* m-HfO$_2$, complex of a tungsten-on-hafnium substitution and a sulfur-on-oxygen substitution, charge +2, on the O site with 3 Hf at 2.04 to 2.14 Å, atom: W with 6 O at 1.87 to 2.17 Å and 1 S at 2.28 Å, part of the defect: r²SCAN ground-state q$_{Bader}$(W) 2.84 e